First-principles data

Compound  System  Method  Remark  Ns↑ − Ns↓ in the atom's PAW sphere [electrons]  p-electron spin moment of the atom within its PAW sphere [electrons]
amorphous InGaZnO4 of low density (5.53 g/cm³)  O atom (neighbours Zn at 1.98 Å (which has 4 O), Zn at 2.02 Å (4 O), In at 2.17 Å (5 O), In at 2.18 Å (6 O); 2.42 Å from the defect) at interstitial H (charge 0; as H on metal; nearest metals Zn at 1.8 Å, Zn at 1.8 Å, Zn at 3.4 Å, Zn at 3.4 Å and Ga at 3.5 Å)  LAK on r2SCAN geometries  a learned potential made the glass; this form is never the stable one in HSE06  0.005  0.078